orthorhombic antipolar Hf₀.₅Zr₀.₅O₂ (space group No. 61, Pbca) containing aluminum on 12.5% and tantalum on 12.5% of its cation sites, stress-free, one quasi-random Hf12Zr12Al4Ta4O64 cell by DFT (LDA) (remark: not checked against measurements) => energy difference from the polar Pca2_1 phase, E − E(Pca2_1) 11.2 meV per formula unit
gaseous MgMeCl, name: chloro(methyl)magnesium by ωB97M-V//ωB97X-D3(BJ) => energy of the relaxed cation relative to the cation at the neutral geometry -0.68 eV
Hf₀.₅Zr₀.₅O₂ (polar orthorhombic Pca2₁) doped with Ga on 12.5% of the cation sublattice and charge-balanced by vacancies on 3.12% of O sites, (001) film at 0% biaxial strain, one quasi-random Hf14Zr14Ga4O62 cell by r2SCAN+rVV10 (remark: not checked against measurements) => a 5.251 Å, lattice parameter b 5.015 Å, cell parameter c 5.061 Å
β-Si₃N₄ (P6₃/m), Siᵢ center, charge -2 by DFT (r2SCAN) (remark: such values missed their lab check; the frozen core may make Si's shifts 10 to 20% too large) => initial-state chemical shift of the silicon 2p binding energy for one atom 0.0 Å from the centre of the defect, referenced to the perfect lattice -4.58 eV, mean Si 2p BE shift vs. defect-free bulk in the initial-state approximation (2 atoms 2.4 Å from the defect centre, lower-valued of 2 groups at this distance) -1.25 eV, Si 2p BE shift vs. defect-free bulk in the initial-state approximation (single atom 2.4 Å from the defect centre, higher-valued of 2 environments at this distance) -1.10 eV, initial-state chemical shift of the silicon 2p binding energy for one atom 2.6 Å from the centre of the defect, referenced to the perfect lattice -1.08 eV, Si 2p core-electron binding energy shift ΔCEBE referenced to defect-free bulk (initial-state model, mean of 2 atoms at a distance of 3.3 Å from the defect centre) -0.62 eV, Si 2p core-electron binding energy shift ΔCEBE referenced to defect-free bulk (initial-state model, mean of 2 atoms at a distance of 3.9 Å from the defect centre) -1.24 eV
the gas-phase addition Ta((CH3)3CN)(N(CH3)2)3 + H2O → Ta((CH3)3CNH)(N(CH3)2)3(OH) by PBE0-D3(BJ)//ωB97X-D3(BJ) (remark: not checked against measurements) => enthalpy of the singlet transition state relative to the separated reactants at 298 K 7.9 kJ mol⁻¹
Ga₂O₃ (amorphous), O atom (bonded to 3 Ga; 2.83 Å from the defect) at interstitial H (charge +1; as a hydroxyl; nearest metals Ga at 2.4 Å, Ga at 2.5 Å, Ga at 2.5 Å, Ga at 2.7 Å and Ga at 2.8 Å) by DFT (r2SCAN) (remark: not checked against measurements; a learned potential made the glass; without the cell's charged background, about 0.2 eV higher per unit of positive charge; with the core hole its sign may differ) => O 1s BE shift (initial state only) vs. mean O BE of the defect-free film 0.36 eV, initial-state oxygen 1s core-electron binding energy minus that of the same atom without the defect 0.33 eV
Ca/Si co-substituted AlN in the layered hexagonal phase, kept flat, with cation-site fractions of 8.33% and 8.33%, respectively, clamped to the wurtzite phase's (0001) plane at 0% biaxial strain, one quasi-random Al40Ca4Si4N48 cell by HSE06 on r2SCAN+rVV10 geometries (remark: not checked against measurements) => total energy difference with respect to the wurtzite-phase film 464.1 meV per formula unit
the intermediate in the aqueous cleavage of the Si-Si bond of Si(SiH3)F2-SiH3 (a cluster model of silicon) by HCl, 3 further explicit waters, etchant at 1 mol/L, its parts already together, associative path; at this point: adduct by B3LYP-D4/C-PCM => Si–Si_LG distance (LG: leaving group) 2.345 Å, internuclear separation R(Si–Cl) of the new bond 2.751 Å, angle between the newly formed bond and the leaving-group bond 79 °
low-density a-InGaZnO₄ model with ρ = 5.24 g·cm⁻³, 24 Ga atoms, defect-free, quenched sample 5 by r2SCAN with semicore states (remark: such values missed their lab check; a learned potential made the glass) => overall mean magnitude of the ⁷¹Ga NMR quadrupolar coupling C_Q 16.1 MHz, site-averaged magnitude of the ⁷¹Ga NMR quadrupolar coupling C_Q (23 sites with 4 O in the first coordination shell) 16.3 MHz
SiBr₂I adsorbate on a Si/Ti-terminated (131) slab of C54-type TiSi₂ (bulk axes a < b < c) by optB88-vdW//rev-vdW-DF2 (remark: the same calculation in rev-vdW-DF2 missed its lab check; some starts fell apart, so it may be short-lived) => formation energy with HBr(g), SiH₄(g), HI(g) and H₂(g) as reference species -4.92 eV
Sc-doped wurtzite GaN with Sc on 50% of cation sites, (0001) film at -2% biaxial strain, one quasi-random Ga24Sc24N48 cell, uniform polarization reversal through the layered hexagonal structure by r2SCAN+rVV10 => volume per cation site (TS) 22.96 Å³, lattice parameter ratio c/a of the transition-state structure 1.455, theoretical band gap (at the transition state) 1.9 eV
Al–Br bond cleavage in Al(CH₃CH(CH₂)CH₃)3Br* to give Al(CH₃CH(CH₂)CH₃)3* and Br* on the Al-terminated (110) surface of Al₃Ti by optB88-vdW//rev-vdW-DF2 (remark: this method puts whole depositions too far uphill) => ΔrE for separately adsorbed species 0.11 eV
F at the (112̄1)[11̄00] symmetric tilt grain boundary of hcp Ru, one solute atom per 0.84 nm² by DFT (PBEsol) (remark: only its sign in r2SCAN was checked against measurements) => free-surface minus interface segregation energy per solute atom (Rice-Wang, negative = embrittling), with the solute at its as-cleaved surface site -4.58 eV
single Cr atom on freestanding pristine monolayer 1T-HfSe₂ by HSE06+rVV10 on r2SCAN+rVV10 geometries (remark: the same calculation in r2SCAN+rVV10 missed its lab check) => Eb at the lowest-energy site, relative to the free atom (positive = bound) 2.04 eV
S interstitial inside the layer of free-standing monolayer 1T-PtS₂ by rev-vdW-DF2 (remark: the same atoms are lower as another defect; its spin or shape changed in this method; such values missed their lab check) => E(2+/+) - E_VBM -0.80 eV, E_CBM - E(2+/+) 2.56 eV, (+2/+1) transition level referenced to vacuum -7.36 eV, E(+/0) - E_VBM 0.29 eV, E_CBM - E(+/0) 1.47 eV, (+1/0) transition level referenced to vacuum -6.28 eV
Te-site C in free-standing 2H-WTe₂ single layer by hybrid DFT (HSE06) (remark: not checked against measurements) => formation energy when neutral (from graphite and solid Te) 2.40 eV
zinc-blende AlP (F-43m), B on P's site by DFT (r2SCAN) (remark: this charge state isn't settled) => Bader charge of the B atom in charge state 0 -2.26 e
MoO2(HCl)(NH) adsorbed on Mo/N-terminated β-Mo2N(001) by optB88-vdW//rev-vdW-DF2 (remark: the same calculation in rev-vdW-DF2 missed its lab check; some starts fell apart, so it may be short-lived) => E_f [Mo(s)/HCl(g)/NH₃(g)/H₂O(g)/H₂(g) references] -3.13 eV
the gas-phase dissociative ionization e⁻ + GeF2Br → GeF2 + Br⁺ + 2 e⁻ by CCSD(T)//ωB97X-D3(BJ) (remark: not checked against measurements) => minimum energy thermochemically required for the reaction at 0 K 12.69 eV
gas-phase electron-impact dissociative ionization TaOI₂ + e⁻ → O⁺ + TaI₂ + 2e⁻ by PBE0-D3(BJ)//ωB97X-D3(BJ) (remark: not checked against measurements; a ground state's spin is unsure) => minimum energy thermochemically required for the reaction at 0 K 21.78 eV
gas-phase reaction of RuOF₄ with SiH₃N(CH₃)₂ to give RuO(N(CH₃)₂)F₃ and SiH₃F by ωB97X-D3(BJ) => S(TS) − S(separated reactants) at 298 K and 1 bar on the singlet spin surface -203.2 J/(mol K), ZPE correction to the singlet barrier height measured from the isolated reactants 9.7 kJ mol⁻¹
single B_Mo defect on a site 0.7 Å under the stepped (321) surface of Mo by r2SCAN+rVV10 on rescaled rev-vdW-DF2 geometries (remark: the same calculation in rev-vdW-DF2 missed its lab check on pure metals) => substitution energy of B for Mo (B referenced to gas-phase BH₃ minus 3/2 H₂, Mo to solid Mo) -0.40 eV, ΔE_seg (this site minus the equivalent site at 4.0 Å depth) -1.54 eV
N₂ adsorbed on α-cristobalite SiO₂(101) with 4.9 Si-CH₃ per nm², coverage 0.61 per nm², intact by r2SCAN+rVV10 => substrate deformation energy E_def,sub 0.00 eV, deformation energy of the adsorbate 0.00 eV, interaction energy (E_int) of the distorted fragments, adsorbate and surface -0.10 eV, nonlocal dispersion contribution to the adsorption energy -0.08 eV, change in zero-point energy upon adsorption 0.01 eV, highest harmonic wavenumber of the adsorbate 2428 1/cm
InAs (F-43m), C on In's site at the coherent twin boundary on (111), a rotation twin, charge +1 by DFT (r2SCAN) => Bader charge of C at the site nearest the fault plane -0.80 e, dNN(C), site closest to fault plane 2.113 Å, Bader charge of C far from the fault -0.80 e, C nearest-neighbour distance far from the fault plane 2.112 Å
the gas-phase abstraction Ru(CH2CHCHCH2)(PhEt) + Cl → Ru(cyclo[C(CH2CH2)CHCHCHCHCH])(CH2CHCHCH2) + HCl, PhEt: ethylbenzene by PBE0-D3(BJ)//ωB97X-D3(BJ) (remark: the same calculation in ωB97M-V missed its lab check on transition metals' reaction enthalpies) => ΔH_rxn at 298 K -14.8 kJ mol⁻¹
intermediate in the aqueous cleavage of the Si-O bond of Si(OSiH3)3-OH (a cluster model of SiO2) by acid hydrolysis with H3O⁺, 3 further explicit waters, etchant at 1 mol/L, associative path; at this point: adduct by B3LYP-D4/C-PCM => Si–O(leaving group) distance 1.821 Å
dissociation step SiICH₃(a) → CH₃(a) + SiI(a) on the Si-terminated (101̄1) slab of hexagonal MoSi₂ by harmonic transition-state theory on optB88-vdW//rev-vdW-DF2 (remark: the same calculation in rev-vdW-DF2 missed its lab check on barriers) => 200 °C forward rate constant, log10(k/s⁻¹) -1.1, 300 °C forward rate constant, log10(k/s⁻¹) 1.3, 400 °C forward rate constant, log10(k/s⁻¹) 3.0, log10(k_rev/s⁻¹) at 300 °C, per site at unit coverages 0.8
substitutional O on the Se site in a freestanding puckered SnSe monolayer by rev-vdW-DF2 (remark: not checked against measurements) => E_form (neutral, O₂(g) and Se(s) reservoirs) -1.38 eV
gas-phase dissociation GaH2(NEtMe)⁺ → GaH(NEtMe)⁺ + H by ωB97M-V//ωB97X-D3(BJ) (remark: not checked against measurements) => dissociation energy D_0 1.96 eV
WSi₂ (I4/mmm), C11b structure, in shear on (001) along [100], other stresses relaxed by RPBE => true shear stress τ at γ = 1.4% 2.75 GPa, true shear stress τ at γ = 3.5% 6.82 GPa, true shear stress τ at γ = 7% 13.2 GPa, true shear stress τ at γ = 10.5% 19.2 GPa, true shear stress τ at γ = 14% 24.7 GPa, true shear stress τ at γ = 17.5% 29.5 GPa
gaseous GaCl3(NMe3), name: trichloro(trimethylamine)gallium by ωB97M-V//ωB97X-D3(BJ) => Ga 4s character of the excess-electron orbital in the relaxed anion 43 %, Cl 3p character of the excess-electron orbital in the relaxed anion 38 %, Ga 4p character of the excess-electron orbital in the relaxed anion 12 %, root-mean-square radius of the excess electron's orbital at the optimized anion geometry 2.3 Å
product complex of the gas-phase abstraction Rh(acac)3 + OH → Rh(CH3C(O)CHC(CH2)O)(acac)2 + H2O, doublet; acac: acetylacetonate by PW6B95-D3(BJ)//ωB97X-D3(BJ) (remark: not checked against measurements) => H − H(separated reactants) at 298 K -125.5 kJ mol⁻¹